Calculated properties

In₂B₃P₅ (Imm2) | r²SCAN | E_form: -0.1 eV atom⁻¹
LaGeSi (I-4m2) | GGA-PBEsol (remark: doubtful: it includes the strain energy of another functional's geometry) | E_form: -0.7 eV atom⁻¹